Within rev-vdW-DF2, the bond scission of adsorbed CCHCHC(O)CHC that gives CCHC(O)CHCC* and H* on molybdenum (110) (remark: this method missed its lab check) is found to have a reaction barrier measured from the adsorbed reactant of 0.86 eV.

the bond scission of adsorbed SiF(CH3)2 that gives Si(CH3)2* and F* on ruthenium (0001) was studied in optB88-vdW//rev-vdW-DF2 (remark: the same calculation in rev-vdW-DF2 missed its lab check), where its reaction barrier measured from the adsorbed reactant equals 0.90 eV.

CCHCO* → CHC* + CO* on Rh(111) was studied in rev-vdW-DF2 (remark: this method missed its lab check), where its reaction barrier measured from the adsorbed reactant equals 0.63 eV.